| compound | system | method | remark | result |
|---|---|---|---|---|
| clean (0001)-oriented α-Al2O3 surface | F atom (bonded to Xe) of intact adsorbed XeF2, areal coverage of 0.73 per square nanometer | r2SCAN+rVV10 | at best metastable, as a reacted form is lower | d_F-Xe 1.95 angstrom; Δz above the uppermost heavy atom of the adsorbate-free surface 3.2 angstrom |
| interstitial H in non-crystalline Ga-Zn oxide of metal ratio Ga:Zn = 1:5 | - | DD-PBE0 | a learned potential made the glass; not checked against measurements; some of its traps are shallow in r2SCAN, and may ionise in a larger cell | standard deviation over sites of the energy difference ΔE (hydroxyl adjacent to two trapped electrons minus hydride) at charge -1 0.26 eV |